Computed values

formula & case & functional & Si–O interatomic distance for the new bond in the product structure [Å] & H–O interatomic distance for the new bond in the product structure [Å] \\
\hline
(101)-oriented alpha-cristobalite SiO$_{2}$ with a silanol number of 4.9 OH/nm2 (all single silanols) & reaction O-SiH2(OH)* + H2O → O-SiH(OH)2* + H2 (co-reactant's ligand exchange; following O-H* + SiH2(NEt2)2 → O-SiH2(NEt2)* + HNEt2 and then O-SiH2(NEt2)* + H2O → O-SiH2(OH)* + HNEt2; the grafted Si is bonded to one O of the surface), lateral cell size 1.63 nm² & r2SCAN+rVV10 & 1.64 & 0.98 \\